We ran HSE on the Rh_{Ga} defect in wurtzite GaN [P6₃mc] (charge 0, spin 1, about C3v symmetry, nucleus: Ga with 4 N at 1.92 to 1.95 Å, 3.22 Å from the atom with the most spin, mean of 6 alike) (remark: the isotropic part lacks core polarization) and found that its principal value of A(⁶⁹Ga) closest to zero is 1.34 MHz, its intermediate-magnitude principal value of the ⁶⁹Ga hyperfine tensor is 3.65 MHz and its largest-magnitude principal value of the ⁶⁹Ga hyperfine tensor is 5.55 MHz.